First-principles data

crystal & system & functional & remark & result \\
\hline
α-cristobalite SiO2(101) with 4.9 single silanols per nm² & C atom (in C3H10NOSi; bonded to 3 H and N; one of 2 alike) of the adsorbed product of the step O-SiMe2(NMe2)* + H2O → O-SiMe(NMe2)(OH)* + CH4 (earlier: SiMe2(NMe2)2 binds at O-H and loses NMe2 as HNMe2), coverage 0.61 per nm² & r2SCAN ΔSCF on r2SCAN+rVV10 geometries & its lab check passed, but had no case like this; the product may have lower forms & C 1s core-electron binding energy (CEBE) from the adsorbate-free substrate's vacuum level on a scale anchored to one measured line 291.05 eV \\
clean Ru(0001) & C atom (bonded to 3 H and Pt, and to Ru of the surface; one of 2 alike) of intact adsorbed Pt(MeCp)Me3, coverage 0.99 per nm² & PBEsol ΔSCF on r2SCAN+rVV10 geometries & its lab check passed, but had no case like this; partly dissociated, with a bond stretched by over 18%; at best metastable, as a reacted form is lower & Fermi-referenced C 1s XPS binding energy calibrated to a single measured peak 283.82 eV \\